Calculated properties

Within LDA, ordered Zr0.5Ti0.5Cu (Cm, no. 8) (uniaxially strained by +0.5% along [001]) is found to have a DOS within ~0.4 eV of E_F of 1.012 states/eV per atom and a largest atomic spin magnetic moment of 0.000 Bohr magnetons.